Calculated properties

compound; space group; system; theory; remark; result
the reaction MoOCl3* → MoOCl2* + Cl* on Si-terminated Mo3Si(110) precovered with 17.7 Si per nm²; -; 1.35 nm² cell; harmonic transition-state theory on RPBE//rev-vdW-DF2; "the surface itself rearranges; the layer rearranges into a higher form than its reference, and a lower one may exist; the search may have missed a lower arrangement of the layer; only an estimate, as no saddle converged"; "log10 of the reverse rate constant in s⁻¹ at 300 °C, per site at unit coverages 3.9; log₁₀ of the surface reaction probability per collision from the gas phase at 300 °C -0.1"
(0001) surface of β-Si3N4 bearing 6.0 NH2 and 6.0 NH per square nanometer; -; band of the umbrella of CH3 bonded to O (2 modes per cell) at the reacting site after the step N-H* + SiPh(OMe)3 → N-SiPh(OMe)2* + MeOH, slab model with a cell area of 1.5 nm²; rev-vdW-DF2; "not checked against measurements; the product may have lower forms"; infrared intensity per cell for polarization perpendicular to the surface 1.3 km/mol
wurtzite GaN; P63mc; Si on Ga's site next to Zn on Ga's site, charge 0, atom: Si with 4 N at 1.74 to 1.79 Å, part of the defect; DFT (r2SCAN); -; QTAIM atomic charge of Si in the ground state 3.04 e
a-In-Ga-O (cation ratio In:Ga = 1:2); -; "Ga atom (neighbours O at 1.83, 1.83, 1.87, 1.97 and 2.32 Å; nearest metal Ga at 2.93 Å), non-defective cell, melt-quench realization 6"; LAK ΔSCF on r2SCAN geometries; "not checked against measurements; a learned potential made the glass"; Ga 2p core-level binding energy shift relative to the Ga average in the defect-free film 0.11 eV
cyclo[C(CH3)(SiH3)CHCHCHCH](ads) → cyclo[C(CH3)(SiH2)CHCHCHCH](ads) + H(ads) on Si-terminated HfSi(210) (axis convention b < c < a); -; -; harmonic transition-state theory on optB88-vdW//rev-vdW-DF2; the same calculation in rev-vdW-DF2 missed its lab check on barriers; "log10 of the forward rate constant in s⁻¹ at 200 °C 10.7; log10 of the forward rate constant in s⁻¹ at 300 °C 11.0; log10 of the forward rate constant in s⁻¹ at 400 °C 11.2; log10 of the reverse rate constant in s⁻¹ at 300 °C, per site at unit coverages 12.5; log₁₀ of the surface reaction probability per collision from the gas phase at 300 °C 0.0"
transition state for O diffusion into W(100); -; O coverage 1.2 atoms/nm², between the most stable subsurface sites at depths of up to 2.15 Å and 2.15–4.3 Å; rev-vdW-DF2; -; "h_O above the clean-surface top atomic plane -2.97 angstrom; O–W NN distance 1.94 angstrom; QTAIM charge of O -1.27 e"
reaction Ru(chd)(CO)3(g) + Al(CH3)3(g) → RuAl(s) + C6H6(g) + 1/4 C2H4(g) + 3 CO(g) + 5/2 CH4(g); -; chd: 1,3-cyclohexadiene; ωB97M-V with measured sublimation enthalpies and rev-vdW-DF2's formation energy of the solid; this method missed its lab check; enthalpy of reaction at 298 K -1.33 eV
a-Ga-Zn-O (cation ratio Ga:Zn = 1:1); -; O atom (bonded to 2 Ga and 1 Zn at 1.84 to 1.98 Å), non-defective cell, melt-quench realization 6; r2SCAN with semicore states; "such values missed their lab check; a learned potential made the glass"; ¹⁷O NMR quadrupolar coupling parameter C_Q 5.17 MHz
titanium monocarbide (TiC); Fm-3m; interstitial fluorine diffusion, in its equilibrium configuration F kicks out a host C atom and occupies its site; PBEsol on rescaled r2SCAN geometries; "not checked against measurements; a lower path may have been missed"; "3D migration energy barrier E_m without zero-point correction 4.34 eV; 3D diffusion barrier with r2SCAN zero-point correction 4.34 eV"
SiH3CH3 on amidinate-precovered (1.3 iPr-amd nm⁻²) Si-terminated CoSi2(111); -; 1.49 nm² cell, iPr-amd: N,N'-diisopropylacetamidinate; optB88-vdW//rev-vdW-DF2; "the same calculation in rev-vdW-DF2 missed its lab check on clean surfaces; the clean surface's cell may differ in width"; shift in adsorption energy vs. the clean surface (positive if weaker) -0.03 eV
aluminium antimonide (AlSb); -; Fe_i, charge state +1, 3 unpaired electrons, free-carrier scattering neglected, defect concentration 1 × 10²⁰ cm⁻³; r2SCAN + T-matrix and Boltzmann transport; "this method missed its lab check on dopants that give free carriers; the defect's scattering is probably a little low; leaves out scattering by the defect's spin or reorientation"; "300 K lattice thermal conductivity with phonon MFPs boundary-limited to 20 nm 4.82 W m-1 K-1; 300 K lattice thermal conductivity with phonon MFPs boundary-limited to 100 nm 10.8 W m-1 K-1; 300 K lattice thermal conductivity with phonon MFPs boundary-limited to 1000 nm 20.7 W m-1 K-1"
ferroelectric Pca2_1 Hf0.5Zr0.5O2(001) film sandwiched between Mo(110) electrodes under short-circuit conditions; -; 8 cation planes thick, ordered alloy, bcc Mo strained to fit the film, abrupt single-domain model, polarization counted from cubic fluorite, with Sr in place of all the outermost cations and 1 O removed for each outermost cation at its top interface, at the bottom electrode; PBEsol on r2SCAN+rVV10 geometries; "the same calculation in r2SCAN+rVV10 missed its lab check; includes any change in the interface's bonding"; n-type Schottky barrier for P away from the electrode relative to P toward it 0.38 eV
nitrided SiO2 on 4H-SiC(11-20); -; "Si atom (bonded to 4 C at 1.85 to 1.96 Å; 3.0 Å from the defect's centre; 5.3 Å into the 4H-SiC from the other interface) at interstitial H (charge +1; 7.3 Å into the 4H-SiC from the interface) in a stack"; r2SCAN ΔSCF on HSE06 geometries; "atoms' shifts narrowly missed their lab check; one small model of the interface; the frozen core made Si's shifts 12% too large in test molecules"; ΔBE(Si 2p) vs. the interior average of defect-free 4H-SiC 0.95 eV
ordered Ga0.75Al0.25P; P-43m; Cr_i, alloy with ordered site occupancies; DFT (r2SCAN); -; "QTAIM charge of the Cr atom with the defect in the +2 charge state 0.96 e; QTAIM charge of the Cr atom with the defect in the +1 charge state 0.80 e; QTAIM charge of the Cr atom with the defect in the 0 charge state 0.74 e"
Li atom inserted into amorphous TiB2; -; starting positions at the largest voids, after relaxation, mean over sites; PBEsol on r2SCAN geometries; "the same calculation in r2SCAN missed its lab check; a learned potential made the glass; the glass settled further at some sites; some hops end in hardly any well; single hops understate the barrier to diffusion"; "migration barrier of the lowest-energy single hop, relative to its starting site 1.94 eV; insertion energy at the transition state of the easiest hop, with respect to bulk Li 1.61 eV"
a-SiO2 with OH:Si = 1:6 (Si36O75H6 cell); -; reaction Si-OH + H2S → Si-SH + H2O of one molecule with one Si-OH bond, one 1.61 Å bond chosen for a low-energy saddle point, first coordination shell 4 O around the attacked Si and 1 H + 1 Si around the leaving O, whose bond angle is 119°; PBE0-D3(BJ) on r2SCAN+rVV10 geometries; "the glass is a bond-switching model; the highest of 2 saddles"; calculated zone-centre energy gap of the cell at the reaction's saddle point 6.07 eV
a-Al2O3-coated a-In3GaZn2O8; -; "O atom (bonded to 3 Al at 1.83 to 1.93 Å; 4.7 Å from the defect's centre; 4.0 Å into the amorphous Al2O3 from the interface) at an O vacancy (charge +2; 0.4 Å into the amorphous Al2O3 from the interface) in a stack"; PBEsol ΔSCF on HSE06 geometries; "atoms' shifts narrowly missed their lab check; one small model of the interface; includes a wider rearrangement of the stack"; O 1s binding energy shift arising from final-state effects, relative to the average line inside the amorphous Al2O3 in the absence of the defect -0.16 eV
bare InAs(110); -; "In atom (in C2H6In; bonded to 2 C, and to As of the surface) of the adsorbed product of the step InMe3 → InMe2* + Me*, coverage 0.64 per nm²"; PBEsol ΔSCF on r2SCAN+rVV10 geometries; "its lab check passed, but had no case like this; its calibration, in a metal, may not carry over; the product may have lower forms"; binding energy E_b of the indium 3d5/2 level with respect to the vacuum level of the surface without adsorbates (calibrated to one measured line) 449.49 eV
β-gallia; -; Zn_Ga–Cl_O center, charge +1, spin 1/2, on the Ga site with 4 O at a mean 1.84 Å and the O site with 3 Ga at a mean 1.91 Å, about C1 symmetry, nucleus: Ga with 6 O at 1.92 to 2.08 Å, 2.01 Å from the atom with the most spin; hybrid DFT (HSE06); the isotropic part lacks core polarization; "principal value of A(⁶⁹Ga) closest to zero -47.8 MHz; ⁶⁹Ga principal hyperfine coupling constant (second largest in magnitude) -48.1 MHz; largest-magnitude principal value of the ⁶⁹Ga hyperfine tensor -48.4 MHz"
carbon (C); Fd-3m; C_i–S_C center, charge +2, atom: C with 3 C at 1.52 to 1.54 Å and 1 S at 1.71 Å, 1.7 Å from the defect; PBEsol ΔSCF on r2SCAN geometries; "such values missed their lab check; one k-point can split like atoms by about 0.3 eV"; C 1s XPS chemical shift relative to the defect-free host 2.19 eV
fluorine transfer from adsorbed SiFI3 to the Si-terminated (10-11) surface of hexagonal MoSi2 to form adsorbed SiI3; -; -; optB88-vdW//rev-vdW-DF2; the same calculation in rev-vdW-DF2 missed its lab check; "E_a from the adsorbed reactant 1.03 eV; apparent activation barrier, referenced to the gas-phase reactant 0.21 eV"
Si(110) with a monolayer of H (one on each outermost Si atom); -; etch step (*Si)(*SiH)2Si• + HF(g) → (*Si)(*SiH)2SiF + H(g) (the dangling bond taking F from HF), lateral cell size: 1.25 nm²; rev-vdW-DF2//r2SCAN+rVV10; not checked against measurements; energy of the separated products relative to the separated reactants 0.29 eV
4H-carborundum; -; v_C–Sc_Si center, 4H polytype, charge 0, spin 1/2, on the hexagonal site of C and the quasi-cubic site of Si, about Cs symmetry, nucleus: Si with 4 C at 1.88 to 1.89 Å, 6.28 Å from the atom with the most spin, mean of 2 alike; hybrid DFT (HSE06); the isotropic part lacks core polarization; "²⁹Si HFC A_xx (principal value of smallest magnitude) -13.0 MHz; intermediate-magnitude principal value of the ²⁹Si hyperfine tensor -13.4 MHz; largest-magnitude principal value of the ²⁹Si hyperfine tensor -16.7 MHz"
non-crystalline In–Ga–Zn oxide with [In]:[Ga]:[Zn] = 3:2:1; -; "O atom (bonded to 2 In and 1 Ga; 3.47 Å from the defect) at an O vacancy (charge 0; the missing O was bonded to 1 In, 1 Ga and 2 Zn; nearest metals Ga at 1.7 Å, Zn at 2.0 Å, In at 2.4 Å, Zn at 2.5 Å and Ga at 3.2 Å)"; LAK on r2SCAN geometries; "such values missed their lab check; a learned potential made the glass"; ¹⁷O NMR quadrupolar coupling parameter C_Q 3.28 MHz
bare C54-phase TiSi2(001); -; Si atom (bonded to 2 F, and to 2 Si of the surface) of intact adsorbed SiF2, coverage 0.64 × 10¹⁴ cm⁻²; r2SCAN+rVV10; "the thin slab distorts; the surface is metastable, as it has a lower form; a bond of the surface opens"; "smallest bonded Si–F distance 1.60 angstrom; d_max(Si–F) 1.73 angstrom; shortest bond length Si-Si (to the surface) 2.28 Å; longest bond length Si-Si (to the surface) 2.29 Å; height z (z = 0 at the top heavy atom of the adsorbate-free surface) 1.8 angstrom"
antipolar orthorhombic (Pbca) Hf0.5Zr0.5O2 with N on 1.56% of the anion sites and F on 1.56% of the anion sites; -; 0 GPa, Hf16Zr16O62NF quasirandom supercell, single configuration; r2SCAN+rVV10; not checked against measurements; relative energy with respect to the ferroelectric Pca2_1 phase -16.3 meV per formula unit
ordered In0.25Al0.75As; P-43m; O_As, alloy with ordered site occupancies; G0W0 from r2SCAN + r2SCAN relaxation energies; "not converged with the cell's size; not checked against measurements"; (+/-) level relative to the valence band maximum 1.14 eV
H3O⁺-mediated In–P bond hydrolysis in In(OH)2(H2O)–PH2 (InP cluster model) in aqueous solution; -; reactants plus 2 explicit H2O, etchant conc. 1 M, hydrolysis route; LC-ωPBE-D3(BJ)/SMD//B3LYP-D4; "this method missed its lab check; includes the metal's uptake of water; the metal may hold too few waters"; "G(reactant complex) − G(separated reactants) at 25 °C -43.9 kJ/mol; Gibbs energy of the first transition state relative to the separated reactants, 3 H transfers, 25 °C 27.1 kJ/mol; ΔG(intermediate) vs. separated reactants (bond intact, no new ligand on the metal except H2O, 25 °C) -23.0 kJ/mol; ΔG(isolated reactants → transition state 2) for cleavage of the In–P bond at 25 °C -3.3 kJ/mol; Gibbs free energy of the product complex relative to the separated reactants at 25 °C -21.5 kJ/mol"
hydroxylated hexagonal La2O3(0001) surface at a coverage of 10.0 OH nm⁻²; -; "surface O atom (bonded to 2 La, and to W of the adsorbate; 0.2 Å above the adsorbate-free surface's top heavy atom) beside the adsorbed product of the step O-H* + WF6 → O-WF5* + HF, coverage 0.83 × 10¹⁴ cm⁻²"; r2SCAN ΔSCF on r2SCAN+rVV10 geometries; "its lab check passed, but had no case like this; one of several forms of this termination; the surface is metastable, as it has a lower form; the product may have lower forms; a little less sure, as it converged slowly"; binding energy E_b of the oxygen 1s level with respect to the vacuum level of the surface without adsorbates (calibrated to one measured line) 533.91 eV
α-quartz GeO2; P3121; Pd migration by the interstitial mechanism, path: the lowest for long-range travel along one line, charge +2; DFT (PBEsol); "a rival form or path lies close; not checked against measurements"; "lowest eigenvalue of the saddle-point elastic dipole tensor relative to the orientation-averaged ground state (positive for lattice expansion) 0.8 eV; intermediate principal value of the saddle-point elastic dipole tensor relative to the orientation-averaged ground state (positive = expansive) 1.3 eV; largest principal value of the saddle-point elastic dipole tensor relative to the orientationally averaged ground-state dipole tensor (positive for lattice expansion) 5.5 eV"
molybdenum monophosphide (MoP); P-6m2; self-supporting film (orientation (11-20), thickness 1.13 nm), slab of 7 atomic layers, ordered F adlayer (5.6 atoms/nm²) on the top surface; DFT (r2SCAN); "magnetic here, unlike the bulk, perhaps spuriously; functionals differ widely on its moments"; "largest local magnetic moment on any atom 1.38 Bohr magnetons; min. on-site moment μ_min (negative if antiparallel to μ_max) -0.03 Bohr magnetons; summed site magnetic moments Σm_i per 15-atom cell 1.65 Bohr magnetons"
5-atom Zn cluster on the bare, p(2×2)-reconstructed Ge(100) surface with buckled dimers; -; lowest-energy geometry found, no chemical reaction with the support; r2SCAN+rVV10; this method missed its lab check; "binding energy per atom relative to isolated adatoms (positive = bound) 0.28 eV; energy per atom relative to the bulk metal 0.15 eV; cohesive energy per atom of the adsorbed cluster, including its bonding to the surface, vs. free atoms (positive = bound) 1.53 eV; ΔE of fission into supported clusters of size 3 and 2 0.47 eV"